First-principles data

Calculations on monoclinic AsMg5P7 (No. 8) with DFT-PBEsol yield a formation energy from the elements of -0.42 eV per atom.
With optB88-vdW, we obtain for Zr4Rh4Bi3Sb (P-43m) an average volume per atom of 22.0 Å³ per atom.
Calculations on tetragonal Ca2PoTe (No. 123) with DFT-HSE06 yield a calculated band-gap energy of 2.20 eV.
Calculations on tetragonal AsCaGeRu2 (No. 107) with PET-OMat-S (machine-learned potential) (remark: without LO-TO splitting) yield a highest optical phonon frequency at Γ of 276 cm⁻¹.
Calculations on BaSr2AlO (P4/mmm) with SOGGA yield an average volume per atom of 28.0 Å³ per atom.
Calculations on Rb2AsBr5 (I4mm) with MACE-MPA-0 (machine-learned potential) yield a formation energy from the elements of -1.30 eV per atom.
Calculations on cubic H6NaOsY (No. 216) with DFT-HSE06 yield a CBM effective mass of 0.69 mₑ.
With MS-B86bl, we obtain for cubic BiInO2Y6 (No. 225) a N(E) within ~0.4 eV of EF of 0.855 states/eV per atom and a mixing enthalpy with respect to Pm-3m Y3InO and Pm-3m Y3BiO of 3.690 meV/atom.
Calculations on monoclinic Cl2HfS4Tl2Zr (No. 6) with DFT-PBEsol yield a transverse acoustic velocity vT in polycrystalline form of 1.440 km/s and a Debye temperature from elastic wave velocities of 162.9 K.
With PET-OMat-S+D3(BJ) (machine-learned potential), we obtain for triclinic GaGeKS3Se (No. 1) a formation energy from the elements of -0.75 eV per atom.
With DFT-r2SCAN, we obtain for monoclinic AuNbTa3 (No. 8) a calculated band-gap energy of 0.00 eV.
As measured, GeMgO3 (phase not stated) has a formation enthalpy of -1208.3 kJ/mol, or -2.5046 eV/atom (298 K). Calculations on monoclinic GeMgO3 (No. 12) with SCAN (remark: doubtful: it includes the strain energy of another functional's geometry) yield a formation energy from the elements of -2.41 eV per atom.